Simulation summary

| crystal | case | method | remark | result |
|---|---|---|---|---|
| monoclinic hafnia | Cu interstitial defect, charge +2, spin 1/2, about Ci symmetry, nucleus: O with 1 Cu at 1.90 Å and 3 Hf at 2.14 to 2.20 Å, 1.9 Å from the atom with the most spin, mean of 2 alike | HSE06 hybrid DFT | - | oxygen-17 hyperfine interaction tensor eigenvalue closest to zero -15.8 MHz; intermediate-magnitude principal value of the ¹⁷O hyperfine tensor -15.9 MHz; principal component of A(¹⁷O) with the largest absolute value -65.6 MHz; core-polarization contribution to the ¹⁷O isotropic hyperfine coupling constant 13.2 MHz |
| the aqueous equilibrium [In(H2O)6]³⁺ + C3H3N2⁻ ⇌ [In(C3H4N2)(OH)(H2O)4]²⁺ + H2O | ligand, in any protonation state: pyrazole | PBE0-D3(BJ)/SMD//B3LYP-D4 with 12 explicit outer waters | the same calculation in ωB97M-V/SMD missed its lab check; the method's mean absolute error on like measurements is 2.2 log units; a structure keeps a stray imaginary mode | decadic logarithm of the complexation constant at 25 °C 12.9 |